DFT results

C at the Si site near the SiO₂/polar 4H-SiC interfaces, model no. 3, 1.7 Å into the amorphous SiO2 from interface 1, the Si face, (0001), of 4H-SiC against SiO2, at a site bonded to 4 O by HSE06 hybrid DFT (remark: one site in one model; one charge is only metastable; this method missed its lab check) -> 0/-1 trap level above the valence band edge of 4H-SiC 4.34 eV, thermodynamic charge-transition level ε(0/-1) below the conduction-band minimum of 4H-SiC -1.21 eV, 0/-1 CTL referenced to the VBM of amorphous SiO₂ 6.92 eV, CTL (0/-1) depth below the a-SiO₂ CBM 0.56 eV, 0/-2 trap level above the valence band edge of 4H-SiC 3.33 eV, thermodynamic charge-transition level ε(0/-2) below the conduction-band minimum of 4H-SiC -0.19 eV